compound  space group  case  functional  remark  result
Rh2Pt4In5Sn3  Pm  -  vdW-DF2  doubtful: it includes the strain energy of another functional's geometry  formation energy referenced to the R-3m phases of RhPt2Sn4 and RhPt2In4 -2.482 meV per atom
Rh3Ir2  #11  (010) surface, 5.7 Å thin film  PET-OMAD-S (machine-learned potential)  -  surface energy σ 2.80 J m-2